Simulation summary

Y4PdIn12 (Im-3m) by r²SCAN → heat of formation -0.53 eV/atom
CsRbAgCl4 (Cmcm) by r2SCAN+rVV10 → heat of formation -1.63 eV/atom